With r2SCAN meta-GGA, we obtain for Sn3Te2I2 (space group R-3m) a density of 5.56 g/cm³, an energy above competing phases of 11 meV/atom and a cohesive energy of 2.77 eV/atom. Calculations on CsHgO (space group I4/mmm) with r2SCAN+rVV10 yield a density of 6.32 g/cm³, an energy above competing phases of 79 meV/atom and a cohesive energy of 2.38 eV/atom.